First-principles data

In3Al2GaP5Bi (Cm) | r2SCAN+SOC (remark: doubtful: it includes the strain energy of another functional's geometry) | formation energy referenced to the Cm phases of In$_{3}$Al$_{3}$P$_{5}$Bi and In$_{3}$Ga$_{3}$P$_{5}$Bi: 1.454 meV per atom